Ru3CoNi2 (Cm), (010) surface, 7.8 Å film | r²SCAN | magnetic moment per atom 0.52 Bohr magnetons per atom
InAl7N8 (Pm), neutral N monovacancy (site 3 of 8), 32-atom supercell, referenced to the pure elements | r²SCAN | energy of formation 4.56 eV
AsP3, Pb-on-As substitution in a sheet, on 1 of 12 sublattice sites | PBEsol+D3(BJ) | cell spin magnetic moment 1 μB | maximum site-projected spin moment 0.094 μB
Cr3Si (Pm-3n), Na-on-Si substitution, on 1 of 8 sublattice sites | r²SCAN | density of states N(E) averaged over approximately E_F ± 0.4 eV 0.662 states/eV per atom
NaN3 (R-3m), (11-20)-oriented surface, 10.9 Å slab | r2SCAN+rVV10 | theoretical minimum direct energy gap 4.471 eV
ScCuSeS (Cm) | GGA-PBEsol (remark: doubtful) | average electron effective mass 0.62 m₀
Pt, Pb at a substitutional site, on 1 of 27 sublattice sites | mBEEF (remark: doubtful) | substitution energy E_sub 0.38 eV
Mo2Ge3 (C2/m) | MACE-MPA-0 (machine-learned potential) | lowest zone-centre optic mode frequency (negative when imaginary) 66.54 cm-1
MgVI4, neutral I monovacancy (next to 2 Mg and 1 V) in a sheet, 36-site supercell | r²SCAN | electron affinity 3.17 eV
TaRh3 (P63/mmc), (0001)-oriented surface, 8.8 Å slab | TM | density of states N(E) averaged over approximately E_F ± 0.2 eV 1.217 states/eV per atom
Mg2SeIBr (C2/m) | SCAN | theoretical energy gap 3.40 eV
HfGe2 (P6222), (0001)-oriented surface, 7.0 Å slab | LDA | E_vac − E_F 4.06 eV